Formula & Space group & Functional & Cell volume per atom [Å³ per atom] \\
\hline
Sc2YN3 & P-3m1 & PBEsol & 12.2 \\